Calculated properties

Q: What does r²SCAN molecular dynamics give for the recoil ejection of WCl from the surface of initially clean W(110) with 10.6 Cl atoms added per nm² (WCl group with 10 W–W bonds to the solid and its W at 2.38 Å below the outermost atom, launched as a whole with 10.86 eV along the outward normal, 0.85 nm² surface cell, T = 0 K, single trajectory)?
A: The kinetic energy of WCl along the surface normal at t = 16.95 fs is 9.88 eV, the kinetic energy of WCl along the surface normal at t = 35.48 fs is 8.35 eV, the kinetic energy of WCl along the surface normal at t = 55.93 fs is 6.24 eV, the kinetic energy of WCl along the surface normal at t = 77.99 fs is 4.29 eV, the kinetic energy of WCl along the surface normal at t = 106 fs is 2.89 eV and the kinetic energy of WCl along the surface normal at t = 141.72 fs is 1.80 eV.